First-principles data

| Crystal | Space group | Case | Method | Remark | Result |
|---|---|---|---|---|---|
| TaN (tantalum nitride) | P6̄m2 | cleavage along a (101̄0) plane doped with Si at Ta sites, WC-type structure, 2.95 Si per nm² or 1 per 4 primitive surface cells, neutral cell, cleaved between planes 1.70 Å apart, N-terminated on one side and Ta-terminated on the other | DFT (r2SCAN) | r2SCAN probably overstates the clean faces' magnetism | ideal work of separation (rigid, fully separated) 5.202 J/m^2 |
| α-cristobalite SiO2(101) with 4.9 single silanols per nm² | - | reaction O-AlMeCl* + H2O → O-AlMe(OH)* + HCl (co-reactant's ligand exchange; following O-H* + AlMe2Cl → O-AlMeCl* + CH4; the grafted Al is bonded to one O and one OH of the surface), 1.63 nm² cell | transition-state theory on HSE06-D3(BJ)//r2SCAN+rVV10 | r2SCAN+rVV10 missed its lab check on barriers; a higher saddle may lie on the way | log10 of the reaction rate per free site (s⁻¹) from the gas phase at 1 Torr and 300 °C -1.0; log10 of the reaction rate per free site (s⁻¹) from the gas phase at 1 Torr and 400 °C -0.6; decadic logarithm of the unimolecular rate constant (s⁻¹) for reaction of the adsorbed complex at 100 °C -5.7; decadic logarithm of the unimolecular rate constant (s⁻¹) for reaction of the adsorbed complex at 200 °C -1.8; decadic logarithm of the unimolecular rate constant (s⁻¹) for reaction of the adsorbed complex at 300 °C 0.7; decadic logarithm of the unimolecular rate constant (s⁻¹) for reaction of the adsorbed complex at 400 °C 2.4 |
| ZrSiO₄ (zirconium silicate) | I4₁/amd | substitutional F impurity at the O site (F_O), charge 0, spin 1/2, about Cs symmetry, nucleus: Zr with 7 O at 2.12 to 2.34 Å, with the most spin | hybrid DFT (HSE06) | not checked against measurements; this charge is never the stable one | ⁹¹Zr quadrupole coupling constant C_Q 17.2 MHz; η 0.73 |
| amorphous GeSe | - | reaction Ge-Se + H2O → Ge-OH + H-Se of one molecule with one Ge-Se bond, mean over 2 typical bonds | rev-vdW-DF2 on r2SCAN+rVV10 geometries | barely checked against measurements; a learned potential made the glass; probably about 0.2 eV too low, to judge by coupled cluster on molecules; many such bonds gave no path | TS energy (relative to the isolated molecule and bare glass) 1.44 eV |